First-principles data

## C1 Ge3 Ta5 [#193]
r²SCAN results
B_0: 216 GPa

## Bi2 Fe1 La4 [#139]
r2SCAN+rVV10 results
imaginary part of the interband dielectric function at 0.5 eV: 35
imaginary part of the interband dielectric function at 0.75 eV: 25
imaginary part of the interband dielectric function at 1 eV: 16
imaginary part of the interband dielectric function at 1.25 eV: 15
imaginary part of the interband dielectric function at 1.5 eV: 14
imaginary part of the interband dielectric function at 2 eV: 13